First-principles data

| Compound | Space group | System | Method | Remark | Result |
|---|---|---|---|---|---|
| Ni2SnO4 | Fd-3m | - | rigid-ion Morse (force field) | not the ground state | Voigt–Reuss–Hill shear modulus 50.85 GPa; polycrystalline Young's modulus (Hill) 138.1 GPa; second-order elastic constant C11 185.5 GPa; second-order elastic constant C12 150.0 GPa; second-order elastic constant C44 99.38 GPa; Poisson's ratio (Voigt–Reuss–Hill average) 0.358 |
| LaSc2O4I | P4/mmm | - | DFT-HSE06 | - | formation energy per atom -3.17 eV atom⁻¹ |
| TaRh2Al | P4/mmm | - | AM05 | - | calculated band gap Eg 0.00 eV |
| YGaAl2N4 | Pmm2 | +1.2% uniaxial strain parallel to [010] | DFT-r2SCAN | - | frequency of the lowest Γ-point optical mode (negative values denote imaginary frequencies) 134.1 cm⁻¹; direction-averaged optical dielectric constant 5.417; long-wavelength index of refraction (isotropic average) 2.327 |
| YZn3Al2 | P6/mmm | - | WC | - | density of states within about 0.2 eV of the Fermi energy 0.508 states/eV per atom |
| ScCu3Ga2O6 | P-3m1 | - | PET-MAD-S 1.6 (machine-learned potential) | - | frequency of the lowest Γ-point optical mode (negative values denote imaginary frequencies) 41.82 cm⁻¹; κl,avg (300 K) 14.44 W/m·K; lattice contribution to the thermal conductivity normal to the c axis at room temperature 10.73 W/m·K; c-axis κ_lat at room temperature 21.87 W/m·K; orientation-averaged phonon thermal conductivity at room temperature for isotopically pure material 14.63 W/m·K |
| TlInS | Cmcm | (001) plane strained biaxially by -2.4%, remaining dimensions unchanged | DFT-PBEsol | - | density of states within about 0.2 eV of the Fermi energy 0.199 states/eV per atom; E_strain 8.794 meV per atom; average in-plane stress (σxx + σyy)/2 (tensile > 0) -2.395 GPa |
| ScVO4 | P2/c | - | DFT-r2SCAN | - | CBM effective mass 3.31 m_e |
| ZrTaIr2 | Pm | - | DFT (LDA) | - | density of states within about 0.2 eV of the Fermi energy 0.644 states/eV per atom; ⟨vF⟩ 3.846 10⁵ m/s |
| CuBSe2 | C2/m | - | PET-OMat-S (machine-learned potential) | - | bulk modulus 30 GPa |
| ScAgCuAl | F-43m | - | DFT-HSE06 | - | bulk modulus 102 GPa |
| BaSrBiSbO6 | R3 | - | LC-ωPBE | - | calculated band gap Eg 8.17 eV |
| Pb4SSe2Te | R3m | P = 6 GPa | vdW-DF-cx | doubtful: the gap is so narrow that the bands may be crossed or inverted | calculated minimum direct band gap 0.075 eV |
| La3CoSn | Pm-3m | - | DFT-HSE06 | - | cell volume per atom 29.4 A^3/atom |
| ordered Hf0.5Ti0.5Al2 | F-43m | - | DFT-r2SCAN | doubtful | dimensionless electron–phonon coupling λel-ph 0.057; 300 K electron mean free path 34.37 nm |
| WBiO4 | Pnc2 | - | DFT-HSE06 | - | cell volume per atom 14.8 A^3/atom |